Simulation summary

We ran harmonic transition-state theory on rev-vdW-DF2 on the reaction Si2H6* → SiH3SiH2* + H* on Mo(321) precovered with 7.2 Cl per nm² (1.11 nm² cell) (remark: this method missed its lab check on clean surfaces' barriers; the layer rearranges into a higher form than its reference, and a lower one may exist) and found that its log10 of the probability of reaction per impinging gas molecule at 300 °C, provided the layer does not block it is 0.0.